Al5GaN5P [P3m1] / MACE-MPA-0 (machine-learned potential) / elastic constant C44: 71.78 GPa / Poisson's ratio (Hill average): 0.280 / Vickers hardness (empirical estimate): 11.67 GPa / longitudinal speed of sound in a polycrystal: 8.468 km/s / transverse speed of sound in a polycrystal: 4.680 km/s / elastic Debye temperature: 678.3 K
ZnMoNb6 [I4/mmm] / PET-OMat-S (machine-learned potential) / elastic constant C44: 22.50 GPa / Poisson's ratio (Hill average): 0.417 / longitudinal speed of sound in a polycrystal: 4.897 km/s / transverse speed of sound in a polycrystal: 1.844 km/s / elastic Debye temperature: 239.5 K
Cu2YMg [Fm-3m] / LDA / elastic constant C44: 26.83 GPa / Poisson's ratio (Hill average): 0.359 / longitudinal speed of sound in a polycrystal: 4.534 km/s / transverse speed of sound in a polycrystal: 2.124 km/s / elastic Debye temperature: 276.8 K
BaMg3La2 [P4/mmm] / MACE-MPA-0 (machine-learned potential) / elastic constant C44: 26.34 GPa / Poisson's ratio (Hill average): 0.247 / longitudinal speed of sound in a polycrystal: 3.674 km/s / transverse speed of sound in a polycrystal: 2.130 km/s / elastic Debye temperature: 217.3 K